DFT results

(YxDy1−x)2O3 (x = 0.25) in Ia-3, statistically disordered mixed crystal
functional: HSE06
remark: 4f levels left out
computed bandgap: 5.53 eV